Computed values

a-N-Si (42.9 at.% Si, balance N)
functional: r2SCAN+rVV10
remark: a learned potential made the glass
specific heat capacity in the harmonic approximation at 100 K: 0.148 kJ/(kg K)
specific heat capacity in the harmonic approximation at 150 K: 0.297 kJ/(kg K)
specific heat capacity in the harmonic approximation at 200 K: 0.440 kJ/(kg K)
specific heat capacity in the harmonic approximation at 250 K: 0.567 kJ/(kg K)
specific heat capacity in the harmonic approximation at 300 K: 0.677 kJ/(kg K)
specific heat capacity in the harmonic approximation at 400 K: 0.842 kJ/(kg K)

a-Si0.68Al0.26B0.06OxNy (N/(N+O) = 0.18)
functional: r2SCAN+rVV10
remark: a learned potential made the glass
specific heat capacity in the harmonic approximation at 500 K: 0.991 kJ/(kg K)
specific heat capacity in the harmonic approximation at 600 K: 1.06 kJ/(kg K)

amorphous Co76P17Zr7 alloy
functional: r2SCAN
remark: a learned potential made the glass
specific heat capacity in the harmonic approximation at 100 K: 0.229 kJ/(kg K)
specific heat capacity in the harmonic approximation at 150 K: 0.314 kJ/(kg K)
specific heat capacity in the harmonic approximation at 200 K: 0.359 kJ/(kg K)
specific heat capacity in the harmonic approximation at 250 K: 0.385 kJ/(kg K)
specific heat capacity in the harmonic approximation at 300 K: 0.401 kJ/(kg K)
specific heat capacity in the harmonic approximation at 400 K: 0.418 kJ/(kg K)

a-Bi0.44Ge0.05Te0.51O1.78
functional: r2SCAN+rVV10
remark: a learned potential made the glass
specific heat capacity in the harmonic approximation at 100 K: 0.159 kJ/(kg K)
specific heat capacity in the harmonic approximation at 150 K: 0.211 kJ/(kg K)
specific heat capacity in the harmonic approximation at 200 K: 0.248 kJ/(kg K)
specific heat capacity in the harmonic approximation at 250 K: 0.276 kJ/(kg K)
specific heat capacity in the harmonic approximation at 300 K: 0.295 kJ/(kg K)
specific heat capacity in the harmonic approximation at 400 K: 0.321 kJ/(kg K)

a-C-H (25 at.% H, balance C, ρ = 1.807 g/cm³)
functional: r2SCAN+rVV10
remark: a learned potential made the glass
specific heat capacity in the harmonic approximation at 100 K: 0.196 kJ/(kg K)
specific heat capacity in the harmonic approximation at 150 K: 0.359 kJ/(kg K)
specific heat capacity in the harmonic approximation at 200 K: 0.535 kJ/(kg K)
specific heat capacity in the harmonic approximation at 250 K: 0.715 kJ/(kg K)
specific heat capacity in the harmonic approximation at 300 K: 0.893 kJ/(kg K)
specific heat capacity in the harmonic approximation at 400 K: 1.22 kJ/(kg K)

amorphous Fe89Hf11 alloy
functional: r2SCAN
remark: a learned potential made the glass; some cells are partly ordered
specific heat capacity in the harmonic approximation at 100 K: 0.205 kJ/(kg K)
specific heat capacity in the harmonic approximation at 150 K: 0.271 kJ/(kg K)
specific heat capacity in the harmonic approximation at 200 K: 0.305 kJ/(kg K)
specific heat capacity in the harmonic approximation at 250 K: 0.323 kJ/(kg K)
specific heat capacity in the harmonic approximation at 300 K: 0.333 kJ/(kg K)
specific heat capacity in the harmonic approximation at 400 K: 0.344 kJ/(kg K)

a-Si–La–O (30.8 at.% Si, 3 at.% La and 66.2 at.% O)
functional: r2SCAN+rVV10
remark: a learned potential made the glass; the cells have voids
specific heat capacity in the harmonic approximation at 100 K: 0.241 kJ/(kg K)
specific heat capacity in the harmonic approximation at 150 K: 0.371 kJ/(kg K)
specific heat capacity in the harmonic approximation at 200 K: 0.480 kJ/(kg K)
specific heat capacity in the harmonic approximation at 250 K: 0.571 kJ/(kg K)
specific heat capacity in the harmonic approximation at 300 K: 0.648 kJ/(kg K)
specific heat capacity in the harmonic approximation at 400 K: 0.764 kJ/(kg K)

amorphous Ta74Te26 oxide
functional: r2SCAN+rVV10
remark: a learned potential made the glass
specific heat capacity in the harmonic approximation at 100 K: 0.137 kJ/(kg K)
specific heat capacity in the harmonic approximation at 150 K: 0.198 kJ/(kg K)
specific heat capacity in the harmonic approximation at 200 K: 0.245 kJ/(kg K)
specific heat capacity in the harmonic approximation at 250 K: 0.280 kJ/(kg K)
specific heat capacity in the harmonic approximation at 300 K: 0.307 kJ/(kg K)
specific heat capacity in the harmonic approximation at 400 K: 0.342 kJ/(kg K)

a-Hf0.75Nb0.25O2.125
functional: r2SCAN+rVV10
remark: a learned potential made the glass
specific heat capacity in the harmonic approximation at 100 K: 0.126 kJ/(kg K)
specific heat capacity in the harmonic approximation at 150 K: 0.189 kJ/(kg K)
specific heat capacity in the harmonic approximation at 200 K: 0.239 kJ/(kg K)
specific heat capacity in the harmonic approximation at 250 K: 0.277 kJ/(kg K)
specific heat capacity in the harmonic approximation at 300 K: 0.305 kJ/(kg K)
specific heat capacity in the harmonic approximation at 400 K: 0.341 kJ/(kg K)

a-Zr–La–Ti–Si–O (18.5 at.% Zr, 9.1 at.% La, 4.2 at.% Ti, 3.1 at.% Si and 65.2 at.% O)
functional: r2SCAN+rVV10
remark: a learned potential made the glass
specific heat capacity in the harmonic approximation at 500 K: 0.521 kJ/(kg K)
specific heat capacity in the harmonic approximation at 600 K: 0.539 kJ/(kg K)

a-Hf0.94Nb0.06O2.03
functional: r2SCAN+rVV10
remark: a learned potential made the glass
specific heat capacity in the harmonic approximation at 500 K: 0.328 kJ/(kg K)
specific heat capacity in the harmonic approximation at 600 K: 0.339 kJ/(kg K)

a-Si–C–H (36 at.% Si, 52 at.% C and 12 at.% H, ρ = 2.365 g/cm³)
functional: r2SCAN+rVV10
remark: a learned potential made the glass
specific heat capacity in the harmonic approximation at 100 K: 0.170 kJ/(kg K)
specific heat capacity in the harmonic approximation at 150 K: 0.346 kJ/(kg K)
specific heat capacity in the harmonic approximation at 200 K: 0.518 kJ/(kg K)
specific heat capacity in the harmonic approximation at 250 K: 0.671 kJ/(kg K)
specific heat capacity in the harmonic approximation at 300 K: 0.800 kJ/(kg K)
specific heat capacity in the harmonic approximation at 400 K: 0.992 kJ/(kg K)

a-Si0.85Al0.15OxNy (N/(N+O) = 0.5)
functional: r2SCAN+rVV10
remark: a learned potential made the glass
specific heat capacity in the harmonic approximation at 100 K: 0.198 kJ/(kg K)
specific heat capacity in the harmonic approximation at 150 K: 0.353 kJ/(kg K)
specific heat capacity in the harmonic approximation at 200 K: 0.493 kJ/(kg K)
specific heat capacity in the harmonic approximation at 250 K: 0.613 kJ/(kg K)
specific heat capacity in the harmonic approximation at 300 K: 0.714 kJ/(kg K)
specific heat capacity in the harmonic approximation at 400 K: 0.867 kJ/(kg K)

a-Al0.9Si0.1O1.55
functional: r2SCAN+rVV10
remark: a learned potential made the glass
specific heat capacity in the harmonic approximation at 500 K: 1.01 kJ/(kg K)
specific heat capacity in the harmonic approximation at 600 K: 1.07 kJ/(kg K)

amorphous Al49Si34La17 oxynitride with 8% N
functional: r2SCAN+rVV10
remark: a learned potential made the glass
specific heat capacity in the harmonic approximation at 500 K: 0.749 kJ/(kg K)
specific heat capacity in the harmonic approximation at 600 K: 0.789 kJ/(kg K)

a-Si0.85B0.15O1.925
functional: r2SCAN+rVV10
remark: a learned potential made the glass
specific heat capacity in the harmonic approximation at 100 K: 0.268 kJ/(kg K)
specific heat capacity in the harmonic approximation at 150 K: 0.417 kJ/(kg K)
specific heat capacity in the harmonic approximation at 200 K: 0.544 kJ/(kg K)
specific heat capacity in the harmonic approximation at 250 K: 0.653 kJ/(kg K)
specific heat capacity in the harmonic approximation at 300 K: 0.746 kJ/(kg K)
specific heat capacity in the harmonic approximation at 400 K: 0.892 kJ/(kg K)

a-As25Ge41Se34
functional: r2SCAN+rVV10
remark: a learned potential made the glass
specific heat capacity in the harmonic approximation at 500 K: 0.324 kJ/(kg K)
specific heat capacity in the harmonic approximation at 600 K: 0.326 kJ/(kg K)

amorphous B63H18N12C7 at 1.759 g/cm³
functional: r2SCAN+rVV10
remark: a learned potential made the glass
specific heat capacity in the harmonic approximation at 500 K: 1.72 kJ/(kg K)
specific heat capacity in the harmonic approximation at 600 K: 1.90 kJ/(kg K)

amorphous In76Ga18Zn6 oxide
functional: r2SCAN+rVV10
remark: a learned potential made the glass
specific heat capacity in the harmonic approximation at 100 K: 0.174 kJ/(kg K)
specific heat capacity in the harmonic approximation at 150 K: 0.251 kJ/(kg K)
specific heat capacity in the harmonic approximation at 200 K: 0.309 kJ/(kg K)
specific heat capacity in the harmonic approximation at 250 K: 0.351 kJ/(kg K)
specific heat capacity in the harmonic approximation at 300 K: 0.382 kJ/(kg K)
specific heat capacity in the harmonic approximation at 400 K: 0.419 kJ/(kg K)

a-N17O5Si78 (ρ = 2.291 g/cm³)
functional: r2SCAN+rVV10
remark: a learned potential made the glass
specific heat capacity in the harmonic approximation at 500 K: 0.875 kJ/(kg K)
specific heat capacity in the harmonic approximation at 600 K: 0.907 kJ/(kg K)

a-Sn0.43In0.33Ga0.24O1.715
functional: r2SCAN+rVV10
remark: a learned potential made the glass
specific heat capacity in the harmonic approximation at 100 K: 0.165 kJ/(kg K)
specific heat capacity in the harmonic approximation at 150 K: 0.245 kJ/(kg K)
specific heat capacity in the harmonic approximation at 200 K: 0.307 kJ/(kg K)
specific heat capacity in the harmonic approximation at 250 K: 0.354 kJ/(kg K)
specific heat capacity in the harmonic approximation at 300 K: 0.388 kJ/(kg K)
specific heat capacity in the harmonic approximation at 400 K: 0.431 kJ/(kg K)

a-Hf0.31Al0.3Ti0.21Y0.18O1.76
functional: r2SCAN+rVV10
remark: a learned potential made the glass
specific heat capacity in the harmonic approximation at 100 K: 0.158 kJ/(kg K)
specific heat capacity in the harmonic approximation at 150 K: 0.250 kJ/(kg K)
specific heat capacity in the harmonic approximation at 200 K: 0.325 kJ/(kg K)
specific heat capacity in the harmonic approximation at 250 K: 0.382 kJ/(kg K)
specific heat capacity in the harmonic approximation at 300 K: 0.425 kJ/(kg K)
specific heat capacity in the harmonic approximation at 400 K: 0.481 kJ/(kg K)

amorphous Si53La30Hf17 oxide
functional: r2SCAN+rVV10
remark: a learned potential made the glass
specific heat capacity in the harmonic approximation at 500 K: 0.514 kJ/(kg K)
specific heat capacity in the harmonic approximation at 600 K: 0.539 kJ/(kg K)

a-Sn0.54In0.46O1.77
functional: r2SCAN+rVV10
remark: a learned potential made the glass
specific heat capacity in the harmonic approximation at 100 K: 0.159 kJ/(kg K)
specific heat capacity in the harmonic approximation at 150 K: 0.233 kJ/(kg K)
specific heat capacity in the harmonic approximation at 200 K: 0.292 kJ/(kg K)
specific heat capacity in the harmonic approximation at 250 K: 0.335 kJ/(kg K)
specific heat capacity in the harmonic approximation at 300 K: 0.366 kJ/(kg K)
specific heat capacity in the harmonic approximation at 400 K: 0.406 kJ/(kg K)

a-Ti0.4Nb0.11Bi0.08Te0.41O2.015
functional: r2SCAN+rVV10
remark: a learned potential made the glass
specific heat capacity in the harmonic approximation at 100 K: 0.191 kJ/(kg K)
specific heat capacity in the harmonic approximation at 150 K: 0.280 kJ/(kg K)
specific heat capacity in the harmonic approximation at 200 K: 0.349 kJ/(kg K)
specific heat capacity in the harmonic approximation at 250 K: 0.400 kJ/(kg K)
specific heat capacity in the harmonic approximation at 300 K: 0.438 kJ/(kg K)
specific heat capacity in the harmonic approximation at 400 K: 0.487 kJ/(kg K)

a-Ge24S32Te44
functional: r2SCAN+rVV10
remark: a learned potential made the glass; the alloy has partly unmixed
specific heat capacity in the harmonic approximation at 500 K: 0.290 kJ/(kg K)
specific heat capacity in the harmonic approximation at 600 K: 0.292 kJ/(kg K)

a-Bi0.46Ga0.4Te0.14O1.57
functional: r2SCAN+rVV10
remark: a learned potential made the glass
specific heat capacity in the harmonic approximation at 500 K: 0.349 kJ/(kg K)
specific heat capacity in the harmonic approximation at 600 K: 0.359 kJ/(kg K)

a-Al0.8B0.2O1.5
functional: r2SCAN+rVV10
remark: a learned potential made the glass
specific heat capacity in the harmonic approximation at 100 K: 0.225 kJ/(kg K)
specific heat capacity in the harmonic approximation at 150 K: 0.400 kJ/(kg K)
specific heat capacity in the harmonic approximation at 200 K: 0.558 kJ/(kg K)
specific heat capacity in the harmonic approximation at 250 K: 0.691 kJ/(kg K)
specific heat capacity in the harmonic approximation at 300 K: 0.799 kJ/(kg K)
specific heat capacity in the harmonic approximation at 400 K: 0.952 kJ/(kg K)

a-Si0.91Mg0.09OxNy (N/(N+O) = 0.6)
functional: r2SCAN+rVV10
remark: a learned potential made the glass
specific heat capacity in the harmonic approximation at 500 K: 0.970 kJ/(kg K)
specific heat capacity in the harmonic approximation at 600 K: 1.04 kJ/(kg K)

a-Si0.71Al0.23B0.06O1.855
functional: r2SCAN+rVV10
remark: a learned potential made the glass
specific heat capacity in the harmonic approximation at 500 K: 0.989 kJ/(kg K)
specific heat capacity in the harmonic approximation at 600 K: 1.05 kJ/(kg K)

amorphous B8Co84Ta4Zr4 alloy
functional: r2SCAN
remark: a learned potential made the glass
specific heat capacity in the harmonic approximation at 500 K: 0.391 kJ/(kg K)
specific heat capacity in the harmonic approximation at 600 K: 0.396 kJ/(kg K)

a-Si0.68Al0.21Y0.11O1.84
functional: r2SCAN+rVV10
remark: a learned potential made the glass
specific heat capacity in the harmonic approximation at 100 K: 0.251 kJ/(kg K)
specific heat capacity in the harmonic approximation at 150 K: 0.392 kJ/(kg K)
specific heat capacity in the harmonic approximation at 200 K: 0.510 kJ/(kg K)
specific heat capacity in the harmonic approximation at 250 K: 0.607 kJ/(kg K)
specific heat capacity in the harmonic approximation at 300 K: 0.688 kJ/(kg K)
specific heat capacity in the harmonic approximation at 400 K: 0.808 kJ/(kg K)